DFT (LDA) predicts that Co substituting for Hf (6-fold site) in Hf3Ge2 [P4/mbm] (16.7% Co) has a density of states within about 0.4 eV of the Fermi level of 0.648 states/eV per atom.
SOGGA11 predicts that the neutral nitrogen vacancy (V_N) (next to 3 Sc and 3 Ti) in scandium titanium nitride Sc3Ti5N8 [R-3m, #166] (periodic cell with 32 atoms) has a density of states within about 0.4 eV of the Fermi level of 0.371 states/eV per atom.
DFT-r2SCAN predicts that Sc4CSe3 [Cmmm, #65] has a density of states within about 0.4 eV of the Fermi level of 0.350 states/eV per atom.
mBEEF gives the neutral selenium vacancy (V_Se) (next to 3 Hf) in HfTaS2Se2 [P3m1, #156] (periodic cell with 24 atoms) a density of states within about 0.4 eV of the Fermi level of 0.483 states/eV per atom.
rVV10 predicts that the neutral oxygen interstitial (O_i) in tungsten molybdenum vanadium sulfide WMo2VS8 [P-6m2, #187] (periodic cell with 36 atoms) has a density of states within about 0.4 eV of the Fermi level of 0.161 states/eV per atom, a spin polarisation near the Fermi level of -29.52 %, a net spin moment of the cell of 2.498 μB and a largest spin moment on one atom of 0.760 μB.
DFT-PBEsol gives the neutral oxygen interstitial (O_i) in intermetallic LaZnAl [Pnma, #62] (periodic cell with 24 atoms) a density of states within about 0.4 eV of the Fermi level of 0.537 states/eV per atom.
DFT-r2SCAN predicts that a neutral aluminum-on-yttrium antisite defect (Al_Y) (next to 6 B, 12 Ni and 2 Y) in yttrium nickel aluminum boride YNi3AlB [P6/mmm, #191] (periodic cell with 36 atoms) has a density of states within about 0.4 eV of the Fermi level of 0.528 states/eV per atom.
DFT-HSE06 gives substitutional carbon on the boron site (C_B) in BaScB2O6 [R-3, #148] (site fraction 1/8) a density of states within about 0.4 eV of the Fermi level of 0.280 states/eV per atom.
DFT-HSE06 predicts that intermetallic ScCu2Ga3 [P6/mmm, #191] has a density of states within about 0.4 eV of the Fermi level of 0.248 states/eV per atom.
r²SCAN+rVV10 gives substitutional chromium on the cobalt site (Cr_Co) in cobalt hafnium fluoride CoHfF6 [Fm-3m, #225] (site fraction 1/4) (remark: doubtful: the run may have ended in a false, metastable or unconverged electronic or spin state) a density of states within about 0.4 eV of the Fermi level of 0.359 states/eV per atom, a spin polarisation near the Fermi level of -59.02 %, a net spin moment of the cell of 11.9 μB and a largest spin moment on one atom of 2.960 μB.
HSE06+D3(BJ) gives the zirconium tantalum tin selenide Zr2TaSnSe8 [Pm, #6] a density of states within about 0.4 eV of the Fermi level of 0.182 states/eV per atom.
DFT-HSE06 gives substitutional titanium on the vanadium site (Ti_V) (8-fold site) in intermetallic V3Ag2 [I4/mmm, #139] (site fraction 1/15) a density of states within about 0.4 eV of the Fermi level of 0.597 states/eV per atom.
DFT-PBEsol predicts that Ti2InS [R-3m] has a density of states within about 0.4 eV of the Fermi level of 0.797 states/eV per atom.
DFT-r2SCAN gives Zn substituting for Ga (14-fold site) in ScRuGa3 [Pm-3m] (1 in 18) a density of states within about 0.4 eV of the Fermi level of 0.346 states/eV per atom.
MS-B86bl predicts that a neutral Pd-on-Au antisite (site 1 of 2) in La8Ir3PdAu4 [R-3m] (32-atom cell) has a density of states within about 0.4 eV of the Fermi level of 0.554 states/eV per atom.
r²SCAN+rVV10 predicts that a neutral iridium-on-tungsten antisite defect (Ir_W) in intermetallic W2IrCo [P4/mmm, #123] (periodic cell with 32 atoms) has a density of states within about 0.4 eV of the Fermi level of 0.524 states/eV per atom.
DFT-HSE06 predicts that substitutional indium on the titanium site (In_Ti) in zirconium titanium telluride ZrTi2Te6 [P-31m, #162] (site fraction 1/6) has a density of states within about 0.4 eV of the Fermi level of 0.213 states/eV per atom.
r²SCAN+rVV10 gives Cd substituting for Ag (site 7 of 8) in AuAg8In3 [P3m1] (1 in 32) (remark: doubtful) a density of states within about 0.4 eV of the Fermi level of 0.230 states/eV per atom.
HISS+SOC gives 2H-TaS2 a density of states within about 0.4 eV of the Fermi level of 0.464 states/eV per atom.
rev-vdW-DF2 predicts that FeSeF [P3m1, #156] has a density of states within about 0.4 eV of the Fermi level of 0.944 states/eV per atom, a spin polarisation near the Fermi level of -32.76 % and a largest spin moment on one atom of 2.761 μB.
DFT-PBEsol predicts that a neutral native magnesium interstitial (Mg_i) in intermetallic Mg5In2Ga [C2/m, #12] (periodic cell with 32 atoms) has a density of states within about 0.4 eV of the Fermi level of 0.361 states/eV per atom.
DFT-PBEsol gives a neutral Sr vacancy (4-fold site) in Sr5Pd2Ag [Fmmm] (32-atom cell) (remark: doubtful: it relaxed to a cell whose proportions differ from the given one's by over 8%) a density of states within about 0.4 eV of the Fermi level of 0.610 states/eV per atom.
DFT (LDA) predicts that the titanium vanadium carbide Ti7VC4 [R3m, #160] has a density of states within about 0.4 eV of the Fermi level of 0.647 states/eV per atom.
DFT-r2SCAN predicts that the neutral oxygen vacancy (V_O) in Zr6N2O [Pnnm, #58] (periodic cell with 36 atoms) has a density of states within about 0.4 eV of the Fermi level of 0.634 states/eV per atom.
DFT-r2SCAN gives the calcium molybdenum oxide CaMo2O4 [Cmcm, #63] a density of states within about 0.4 eV of the Fermi level of 0.285 states/eV per atom.
r²SCAN+SOC gives substitutional phosphorus on the tellurium site (P_Te) in Y2TeS [R3m, #160] (site fraction 1/13) (remark: doubtful: the average over energy may be far from the value at the Fermi level itself, and can even change the other way) a density of states within about 0.4 eV of the Fermi level of 0.217 states/eV per atom.
DFT (LDA) gives a neutral Se vacancy (site 1 of 2) in Sn5HgSe6 [C2/m] (36-atom cell) a density of states within about 0.4 eV of the Fermi level of 0.237 states/eV per atom.
DFT-PBEsol gives substitutional oxygen on the nitrogen site (O_N) in hafnium zirconium nitride Hf5Zr2N2 [C2/m, #12] (site fraction 1/8) a density of states within about 0.4 eV of the Fermi level of 0.843 states/eV per atom.
DFT-PBEsol predicts that substitutional lithium on the chromium site (Li_Cr) (12-fold site) in chromium carbide Cr23C6 [Fm-3m, #225] (site fraction 1/23) has a density of states within about 0.4 eV of the Fermi level of 0.795 states/eV per atom.
DFT-HSE06 predicts that substitutional nickel on the zinc site (Ni_Zn) (next to 7 Ag, 2 Au and 3 Zn) in intermetallic Au2Ag5Zn4 [C2/m, #12] (site fraction 1/12) has a density of states within about 0.4 eV of the Fermi level of 0.232 states/eV per atom.
DFT-HSE06 predicts that a neutral native gallium interstitial (Ga_i) in Ga4NP2As [P3m1, #156] (periodic cell with 32 atoms) has a density of states within about 0.4 eV of the Fermi level of 0.081 states/eV per atom.
DFT-r2SCAN gives the neutral hydrogen interstitial (H_i) in vanadium fluoride VF3 [Pm-3m, #221] (periodic cell with 32 atoms) (remark: doubtful) a density of states within about 0.4 eV of the Fermi level of 0.589 states/eV per atom, a spin polarisation near the Fermi level of 100 % and a net spin moment of the cell of 15 μB.